Computed values

Crystal & Space group & System & Functional & Remark & Result \\
\hline
m-zirconia & - & Ta_Zr-Vac_O associate, charge -3, on the O site with 3 Zr at 2.05 to 2.16 Å, atom: Ta with 4 O at 2.03 to 2.17 Å and 2 Zr at 2.77 to 2.83 Å, part of the defect & r2SCAN ΔSCF & such values missed their lab check, which had only other elements; the frozen core may make Ta's shifts 10 to 20% too large; less sure, as charge may have moved towards the hole & Ta 4f BE shift referenced to the tantalum-on-zirconium defect with charge +1 -5.06 eV; final-state screening term in ΔE_B(Ta 4f) relative to Ta_Zr(q = +1) -0.95 eV \\
bare β-Si3N4(0001) & - & C atom (bonded to 3 H and N; C-N 1.50 Å) of intact adsorbed Ta(NMe2)5, coverage 0.67 per nm² & r2SCAN ΔSCF on r2SCAN+rVV10 geometries & not checked against measurements; the surface is metastable, as it has a lower form; at best metastable, as a reacted form is lower & C 1s core-level shift vs. C bonded to 3 H and N in gas-phase Ta(NMe2)5 -0.28 eV; initial-state part of the C 1s shift (relative to C bonded to 3 H and N in gaseous Ta(NMe2)5) 0.89 eV; final-state (screening) part of the C 1s shift (relative to C bonded to 3 H and N in gaseous Ta(NMe2)5) -1.17 eV \\
Ga2O3 (amorphous) & - & Ga atom (neighbours O at 1.89, 1.91, 1.91, 1.96 and 2.05 Å; nearest metal Ga at 2.86 Å; 2.16 Å from the defect) at an O vacancy (charge +2; the missing O was bonded to 4 Ga; nearest metals Ga at 2.1 Å, Ga at 2.2 Å, Ga at 2.3 Å, Ga at 2.5 Å and Ga at 3.4 Å) & r2SCAN & such values missed their lab check; a learned potential made the glass & ⁷¹Ga quadrupole coupling constant (C_Q) 15.0 MHz; EFG asymmetry parameter η 0.49 \\
antipolar orthorhombic (Pbca) HfO2 with N on 1.56% of the anion sites and H on 1.56% of the anion sites & - & stress-free, Hf32O62NH cell & r2SCAN & not checked against measurements & calculated band gap E_g (counting any defect levels) 4.32 eV \\
ruthenium aluminide & Pm-3m & Bi_Ru & PBEsol on r2SCAN geometries & not checked against measurements; may not be converged with the cell's size & dissolution energy of Bi with elemental bulk Bi and Ru as reference states 2.58 eV \\
reactant complex of the gas-phase abstraction WH2Cp2 + Br → WHCp2 + HBr & - & spin multiplicity 2 & PW6B95-D3(BJ)//ωB97X-D3(BJ) & not checked against measurements; strong spin-orbit coupling is left out & ΔH(298 K) relative to separated reactants -124.0 kJ mol⁻¹ \\
transition state of the gas-phase ligand exchange MoCp2Cl2 + AlCl3 → MoCpCl3 + AlCpCl2 & - & step 1 of 2 on the triplet surface & ωB97X-D3(BJ) & - & imaginary-mode wavenumber (magnitude) 48 cm^-1; Hirshfeld fragment charge (first reactant) 0.31 e; total spin population on the atoms of the first reactant 1.98 \\
zb-Al0.75Sc0.25N:Zn,Hf with Zn on 8.33% and Hf on 8.33% of cation sites & - & no applied stress, one SQS realization with cell contents Al28Sc12Hf4Zn4N48 & r2SCAN & not checked against measurements & energy relative to the wurtzite phase 102.0 meV per formula unit \\
hydroxylated bixbyite In2O3(111) surface with a bridging OH density of 3.4 nm⁻² & - & reaction O-H* + (O)2InMe* → (O)3In* + CH4 (later ligand exchange; following O-H* + InMe3 → O-InMe2* + CH4 and then O-H* + O-InMe2* → (O)2InMe* + CH4; the grafted In is bonded to three O of the surface), 1.78 nm² surface cell & rev-vdW-DF2//r2SCAN+rVV10 & not checked against measurements & reaction energy to separated products at the most favorable site found 2.50 eV \\
elementary step Al(CH3)2Cl* → Al(CH3)2* + Cl* on the Al termination of Al3Ti(110) at 15.0 nm⁻² F precoverage & - & surface cell area 1.4 nm² & harmonic transition-state theory on optB88-vdW//rev-vdW-DF2 & the same calculation in rev-vdW-DF2 missed its lab check on clean surfaces' barriers; the layer has a lower arrangement that the search missed; the surface itself rearranges; the layer rearranges into a higher form than its reference, and a lower one may exist; may include a further rebuilding of the surface; any barrier to entering the layer is left out; only an estimate, as no saddle converged; may be too fast, as any rise to the separated fragments isn't counted & log10(reaction probability per collision from the gas) at 300 °C, site blocking by the layer ignored 0.0 \\
a-SiO2 functionalized with OH at 4.1 groups/nm² & - & Cl atom (in ClP; bonded to P) of the adsorbed product of the step O-H* + O-PCl2* → (O)2PCl* + HCl (earlier: PCl3 binds at O-H and loses Cl as HCl), surface concentration Γ = 0.69 nm⁻² & r2SCAN ΔSCF on r2SCAN+rVV10 geometries & not checked against measurements; one small patch, and a learned potential made the glass; the surface is metastable, as it has a lower form; the product may have lower forms & Cl 2p3/2 binding energy minus that of Cl bonded to P in gaseous PCl3 -1.02 eV; Cl 2p3/2 binding-energy shift excluding final-state relaxation, relative to Cl bound to P in gaseous PCl3 -0.28 eV; final-state contribution to the Cl 2p3/2 core-level shift relative to Cl bonded to P in gas-phase PCl3 -0.74 eV \\
W & Pm-3n & Sb migration by the vacancy mechanism, on W's site, paired with a vacancy of W & r2SCAN & not checked against measurements & barrier to long-range 3D migration 3.64 eV; maximum saddle-point energy of the dopant-moving jumps, with the lowest dopant–vacancy pair as zero 1.43 eV; binding energy of the solute–vacancy pair (positive values mean binding) 1.12 eV \\
otherwise bare InAs(110) & - & reaction H2(g) + CH3* → H* + CH4(g) (exchange with a surface group; the molecule's H atom bonds to the surface group's C atom, and the rest of the molecule stays on the surface) at a surface In atom, with an H-terminated As neighbour, 1.57 nm² supercell & ωB97M-V//r2SCAN+rVV10 & not checked against measurements & E_a from the adsorbed state 1.61 eV; transition state energy with respect to the isolated reactants 1.48 eV; reverse activation barrier measured from the adsorbed final state 1.84 eV; overall activation energy, largest rise from any state to a later one, with desorption included 1.61 eV \\
4H-SiC & P63mc & S on C's site next to Sc on Si's site, in its lowest form at each charge & DD-r2SCAN & not checked against measurements & lowest principal value of the elastic dipole tensor for q = +1, E_F = E_VBM (positive = expansive) 10.5 eV; intermediate principal value of the elastic dipole tensor (positive = expansive) for charge state +1, Fermi level at the VBM 34.6 eV; largest principal value of the elastic dipole tensor in charge state +1 with the Fermi level at the VBM (positive for lattice expansion) 34.6 eV \\
gaseous MoH4Cl & - & - & ωB97X-D3(BJ) & - & electric dipole moment 0.76 D \\
(Sc, Cl) co-doped rutile TiO2 with 1 Sc replacing Ti and 1 Cl replacing O in 16 formula units & - & most stable arrangement identified, unstressed, Cm (No. 8), ideal rutile frame with a ≤ b, mechanically clamped monodomain at 0 K & r2SCAN+rVV10 with PBEsol's Born charges and ε∞ & this method missed its lab check; the rutile cell can't hold a distortion that may lower it; the cell is polar, so this may be a frozen ferroelectric's response; undoped rutile TiO2 comes out much too soft & lowest principal static dielectric constant 33.1; median eigenvalue of the static permittivity tensor ε_s 145; static dielectric constant ε_s (largest principal component) 180 \\